First-principles data

According to HSEsol+SOC, a (001)-oriented surface of Ta2PtPd4 (space group C2/m) (12.6 Å film) (remark: doubtful: it includes the strain energy of another functional's geometry) has a surface energy of 2.71 J/m².
According to r²SCAN+D3(BJ), a Ta-on-Zr substitution in ZrPt2Se6 (space group P-3m1) (1 in 4) has a density of states within about 0.4 eV of the Fermi level of 0.182 states/eV per atom.
According to r²SCAN+SOC, ScAsTe (space group Pnma) (remark: doubtful: the gap is so narrow that the bands may be inverted) has an electron effective mass of 0.18 electron masses.
At the HSE06 level, Sr3Al2As4 (space group C2/c) shows a calculated widest gap near the Fermi level of 1.801 eV and a calculated gap between filled and empty levels of 1.801 eV.